Calculated properties

1. N₂ adsorbed on hydroxylated bixbyite In₂O₃(111) with 3.4 × 10¹⁴ bridging OH per cm², non-dissociative adsorption, θ = 0.56 nm⁻²: r²SCAN+rVV10 shortest bond from adsorbate N to surface In 2.81 Å, largest change in N-N bond length on adsorption 0.000 Å